Calculated properties

- BiAuBaSe$_3$ [P2$_1$/m, #11]: PET-OMat-S (machine-learned potential) atomic volume 30 Å3/atom